First-principles data

HISS predicts that RbPrCdSe3 in Cmcm has a maximum atom-resolved spin moment of 1.992 μB.

r2SCAN predicts that KGeVCl6 in C2 (spins parallel) has a maximum atom-resolved spin moment of 2.069 μB.

HISS predicts that NbVO4 in Pmn2_1 has a maximum atom-resolved spin moment of 1.622 μB.

HSE06 predicts that Gd2S2Te in P-3m1 (constrained to the Ac2S2Te lattice) has a maximum atom-resolved spin moment of 6.879 μB.

r²SCAN+rVV10 gives LaCrS3 in R-3 a maximum atom-resolved spin moment of 2.944 μB.

PBEsol gives ZrVSi2O7 in C2 (in the ferromagnetic phase) a maximum atom-resolved spin moment of 2.497 μB.

LDA+U predicts that MnHfF6 in Fm-3m (spins tetrahedral) has a maximum atom-resolved spin moment of 4.678 μB and a ΔE vs. the calculation with initially parallel spins of -1.245 meV per Mn atom.

r2SCAN gives manganese hexafluorotitanate in P-1 (ε_biax = -3% in the (010) plane, all other strains zero) a maximum atom-resolved spin moment of 4.359 μB, an E_strain of 6.249 meV/atom and a mean in-plane stress (negative in compression) of -2.659 GPa.